Task: estimate the r2SCAN on a learned potential's paths result for B migration by the vacancy mechanism in CeOs2B2 (space group Fddd) (path: the easiest that leads in all three directions).
Answer: migration barrier in all three directions 4.00 eV

Q: What does r2SCAN on a learned potential's paths give for Ca vacancy diffusion in double perovskite tricalcium tungstate (ion charge: 2, path: the easiest that leads in all three directions)?
A: The migration barrier in all three directions is 1.16 eV.

Q: What does r2SCAN+rVV10 on a learned potential's paths give for Y migration by the vacancy mechanism in Y2C electride (space group R-3m) (path: the easiest that leads in all three directions)?
A: The migration barrier in all three directions is 2.72 eV.

Q: What does r2SCAN on a learned potential's paths give for Ge vacancy diffusion in orthorhombic lanthanum monogermanide (space group Pnma, No. 62) (path: the easiest that leads in all three directions)?
A: The migration barrier in all three directions is 2.68 eV.

Q: What does r2SCAN on a learned potential's paths give for migration of the Se interstitial in sphalerite zinc selenide (path: the easiest that leads in all three directions)?
A: The migration barrier in all three directions is 0.08 eV.

Task: estimate the r2SCAN on a learned potential's paths result for Nb vacancy diffusion in A15 Nb3Ir (path: the easiest that leads in all three directions).
Answer: migration barrier in all three directions 2.30 eV

Q: What does r2SCAN on a learned potential's paths give for O vacancy diffusion in tetragonal Ba3SrTi4O12 (space group I4mm, No. 107) (ion charge: -2, path: the easiest that leads in all three directions)?
A: The migration barrier in all three directions is 0.81 eV.

Task: estimate the r2SCAN on a learned potential's paths result for Mg vacancy diffusion in ilmenite-type magnesium metagermanate (space group R-3, No. 148) (ion charge: 2, path: the easiest that leads in all three directions).
Answer: migration barrier in all three directions 1.24 eV

Task: estimate the r2SCAN on a learned potential's paths result for Pb vacancy diffusion in tetragonal PZT 50/50 (space group I4mm, No. 107) (ion charge: 2, path: the easiest that leads in all three directions).
Answer: migration barrier in all three directions 3.53 eV

Q: What does r2SCAN on a learned potential's paths give for migration of the Si interstitial in beta-zirconium monosilicide (path: the easiest that leads in all three directions)?
A: The migration barrier in all three directions is 2.92 eV.

Q: What does r2SCAN+U on a learned potential's paths give for Nd vacancy diffusion in monoclinic Nd2CoPtO6 (space group P21/c, No. 14) (ion charge: 3, path: the easiest that leads in all three directions)?
A: The migration barrier in all three directions is 3.08 eV.

Q: What does r2SCAN+rVV10 on a learned potential's paths give for Sr vacancy diffusion in monoclinic Sr3In2Bi4 (space group C2/c, No. 15) (path: the easiest that leads in all three directions)?
A: The migration barrier in all three directions is 1.33 eV.

Q: What does r2SCAN on a learned potential's paths give for migration of the O interstitial in infinite-layer SrCuO2 (space group P4/mmm, No. 123) (path: the easiest that leads in all three directions)?
A: The migration barrier in all three directions is 1.41 eV.

Q: What does r2SCAN on a learned potential's paths give for B migration by the vacancy mechanism in MnB (space group Cmcm) (path: the easiest that leads in all three directions)?
A: The migration barrier in all three directions is 3.89 eV.

Q: What does r2SCAN on a learned potential's paths give for Ba vacancy diffusion in orthorhombic Ba2Nb2O7 (space group Cmc21, No. 36) (ion charge: 2, path: the easiest that leads in all three directions)?
A: The migration barrier in all three directions is 3.24 eV.

Q: What does r2SCAN on a learned potential's paths give for migration of the Zn interstitial in ordered inverse spinel zinc orthotitanate (ion charge: 2, path: the easiest that leads in all three directions)?
A: The migration barrier in all three directions is 0.29 eV.